Task: estimate the PBE result for Co2Be7Si2 [R3m].
Answer: ΔHf -0.20 eV atom⁻¹

Q: What does r2SCAN+rVV10 give for Bi₂Ca₂Ra [#62]?
A: The ΔHf is -1.00 eV atom⁻¹.

Q: What does r2SCAN+U give for F₆NbV [#225]?
A: The ΔHf is -3.17 eV atom⁻¹.

Task: estimate the r2SCAN+rVV10 result for Cl₆Rb₂Th [#225].
Answer: ΔHf -2.47 eV atom⁻¹